Compound & System & Method & Remark & Result \\
\hline
LiNbO3-type LiO3Ta & P substituting for Ta, chemical potentials referenced to the elemental phases & HSE & a hybrid suits this metal reservoir poorly; not checked against measurements & defect formation energy E^f for a mid-gap Fermi level 4.68 eV; stable charge state q at midgap E_F 0.00 e; energy of formation for net charge +4 with the electron chemical potential at the VBM -2.54 eV; energy of formation for net charge +2 with the electron chemical potential at the VBM 0.91 eV; energy of formation for net charge 0 with the electron chemical potential at the VBM 4.68 eV; energy of formation for net charge -2 with the electron chemical potential at the VBM 13.51 eV \\
substitutional F on the S site in a freestanding puckered SnS monolayer & - & r²SCAN+rVV10 + SOC & one charge is never the lowest in HSE06 (negative U); such values missed their lab check & ε(1+/0) − E_v 1.34 eV; E_c − ε(1+/0) 0.45 eV; position of the +1/0 defect transition level relative to E_vac -3.62 eV; ε(0/1-) − E_v 1.25 eV; E_c − ε(0/1-) 0.54 eV; position of the 0/-1 defect transition level relative to E_vac -3.71 eV \\